[WC] SiGeN2O (space group Cc) (remark: doubtful): hole mass (harmonic mean over directions) = 5.002 m_e
[HSE] monoclinic Y2O3 (space group C2/m), (100) surface, 18.2 Å film: electron affinity = 1.28 eV [expt.: Y2O3 (Ia-3): electron affinity = 1.84 eV]
[MS2] Li2ClBr (space group P3m1), (11-20) surface plane, slab thickness = 16.0 Å: electron affinity = 1.48 eV
[GGA-PBEsol] 2H-AlP, (10-10) surface plane, slab thickness = 6.7 Å: ionization potential = 5.78 eV